First-principles data

According to DFT-HSE06, aluminum(III) oxide (Al2O3) in Pna21 has a bulk modulus calculated with the HSE06 hybrid functional of 223 GPa, a modulus of rigidity from HSE06 of 115 GPa and a HSE06 Young's modulus of 295 GPa. Measurements on Al2O3 (phase not stated) find a bulk modulus of 252.5 GPa. Measurements on Al2O3 (sapphire, R-3c) find a Young's modulus of 370 GPa (single crystal). Measurements on Al2O3 (α (corundum), R-3c) find a shear modulus of 162 GPa (ceramic, 99.9% pure).
At the DFT-r2SCAN level, the (0001) facet of titanium copper carbide (Ti3Cu2C2) in R-3m (slab: large) shows a r²SCAN ΔE_ads(H) of -0.28 eV.
At the PET-MAD level, Lu27In7ZrN35 in R3 (temperature: 1600) shows a difference between the highest and lowest coefficients of linear thermal expansion along the lattice axes over 300–1600 K, from molecular dynamics with a universal machine-learning interatomic potential of 0.7 ppm/°C.
At the DFT-r2SCAN level, lanthanum yttrium hafnium nitride (La2Y5Hf6N15) in Cm shows a rigidity modulus of 109 GPa and a Young's modulus of 275 GPa.
At the HSE06 (on a learned potential's structures, which DFT didn't relax again where its forces were small, with any size correction from that potential's own relaxations, and in HSE06's lattice) level, tetragonal hafnium(IV) oxide (ion: O, by: vacancy, directions: 3) (remark: here with no correction for the supercell's size) shows a HSE06 migration energy for three-dimensional vacancy-mediated O diffusion of 0.69 eV.
At the DFT-HSE06 level, Al3BeSiAs5 in P2 shows a calculated lowest direct bandgap of 0.86 eV, a calculated energy gap including spin-orbit interaction of 0.82 eV, a density ρ of 3.84 g/cm³ and an E_hull (compound itself excluded from the hull) of 34 meV atom⁻¹.
At the DFT-r2SCAN level, lutetium yttrium nitride (Lu2YN3) in P-3m1 shows a calculated energy band gap of 0.32 eV.
At the r2SCAN+rVV10 level, the Pb2BF7 (0001) surface in R-3m (remark: perhaps lowered by a distortion) shows an E_surf of 0.13 J/m2.
According to DFT-r2SCAN, vanadium molybdenum nitride (V4Mo2N7) in P63mc has a largest site-resolved magnetic moment of 1.10 μ_B, a magnetization of 0.00 T, a magnitude of the spin polarization at the Fermi level of 0.00 % and an energy change from FM to the most stable non-FM ordering of -116 meV per magnetic atom.
At the DFT-r2SCAN level, ReCoNi2 in Cmcm shows a bulk modulus B of 258 GPa.
At the DFT-r2SCAN level, iron cobalt carbide (FeCo2C) in P-3m1 shows a formation energy of 0.19 eV atom⁻¹.
At the DFT-HSE06 level, Cu2ZnSnS4 in Pmn21 shows a minimum site-exchange energy of two unlike atoms of 0.23 eV.
According to DFT-r2SCAN, HfNbO4 in P21/c (remark: the magnetic order is undecided) has a magnetic moment per atom of 0.17 μB/atom.
At the DFT-HSE06 level, Sc8Gd7SrHO15 in Cm shows a density ρ of 5.27 g/cm³.
At the DFT-HSE06 level, Y3N2F3 in R-3m shows a calculated energy band gap of 3.07 eV.
At the r2SCAN+rVV10 level, Bi4PtRh3SrK in Pm shows a formation energy of -0.36 eV atom⁻¹.